Computed values

Formula  Symmetry  Theory  E_form [eV/atom]  experimental value
hexagonal Li-Ba-Eu-Bi compound Li3Ba2EuBi3  P6_3/mcm, hexagonal  r²SCAN+rVV10  -0.99  -
ZrO2  C2/m  r2SCAN  -3.65  ZrO2 (monoclinic, P21/c): formation enthalpy -1101 kJ/mol, or -3.804 eV/atom